compound & symmetry & case & method & result \\
\hline
In2YCsI4Br2 & P1, #1 & +2% uniaxial deformation along [001] & PBEsol & c-axis length 8.826 Å; crystallographic density Dx 4.161 g/cm^3; nearest-neighbor distance averaged over all atoms 3.039 Å; d_max from In to its first coordination shell 3.429 Å; mean strain normal to the load axis -0.618 % \\
Na3K3SbAs2H3 & R3, #146 & - & r²SCAN & orientationally averaged effective hole mass (harmonic average) 0.848 m0; largest normal-mode wavenumber at the simulation cell's Brillouin-zone center 2031 cm-1; alloy formation enthalpy from the P3m1 parent compounds KNaSbH and KNaAsH 2.768 meV atom⁻¹ \\
CrReFeAl & Pmmm & - & HSEsol & mean atomic volume 12 Å^3/atom \\
NiPd3In2 & P-3m1 & - & PBEsol & lowest optical-branch frequency at the BZ center (negative for an imaginary mode) 66.52 cm-1 \\
B7N4P3 & I-4m2 & - & GFN1-xTB (tight binding) & bulk modulus B0 260 GPa \\
Sn2AuSb & R-3m, #166 & (0001) in-plane biaxial strain of +1% & PET-OMAD-S (machine-learned potential) & mean atomic volume 25 Å^3/atom \\
Sr2CaZn & P4mm & - & MS-B86bl & enthalpy of formation -0.1 eV per atom \\
AlNi2Ta & Fm-3m, #225 & (001) in-plane biaxial strain of +0.5% & r²SCAN & mean atomic volume 13 Å^3/atom \\